Calculated properties

1. 6H-SiC, applied [112̄0]–[11̄00] shear of +1.8%: HSE06 hybrid DFT average electron effective mass 0.50 m_0 [experiment: unstrained SiC (6H, P63mc): electron mass = 0.69 m_e]
2. Al2 Ga1 P3 (space group Cc): r²SCAN+D3(BJ) (remark: doubtful) average electron effective mass 0.33 m_0
3. As1 Au2 In1 Se4 (space group I4̄), at the lattice parameters of Au₂GaAsSe₄: mBJ average electron effective mass 0.33 m_0
4. C₁₅H₇Cl₂N₄O₂ (space group P2₁/c), P = 2 GPa: rVV10 (remark: doubtful: the gap is so narrow that the bands may be inverted) average electron effective mass 0.65 m_0